Computed values

When ordered GeS0.6Se0.4 in C2/m is calculated with HSE06, the computed band gap is 0.2 eV.
When Mo3W2Ru in P4/mmm (on the lattice of Ta3W2Ru) is calculated with r²SCAN, the bulk resistivity × MFP, c direction is 11.92 10⁻¹⁶ Ω m².
We ran PET-OMat-S (machine-learned potential) on YInCu2O4 in R-3m (1 + 1 superlattice) and found that its VRH shear modulus G is 54.99 GPa, its aggregate Young's modulus Y (VRH) is 142.7 GPa, its C11 is 181.5 GPa, its C12 is 54.16 GPa, its C13 is 84.87 GPa and its C33 is 285.8 GPa.
When Cu2TlBSe4 in I-4 is calculated with rVV10, the mixing enthalpy with respect to I-42d CuBSe2 and I-42d CuTlSe2 is 30.68 meV per atom.
When ordered Nb2Te0.25Se0.75 in I4mm is calculated with rVV10, the incompressibility is 70 GPa.
When MnFe2In in Fm-3m is calculated with PBEsol, the DOS within ~0.2 eV of E_F is 0.752 states/eV per atom, the Fermi-surface average of v_F is 1.585 10⁵ m/s, the DOS spin polarization near E_F is 82.24 % and the largest single-site spin moment (m_max) is 2.772 Bohr magnetons.
When magnesium iron hydride in Fm-3m is calculated with LDA, the electron effective mass m* is 0.83 m_e.
We ran HLE16 on Mg5CdHfO8 in Immm (remark: doubtful) and found that its hole eff. mass (directional harmonic avg.) is 2.081 m_e.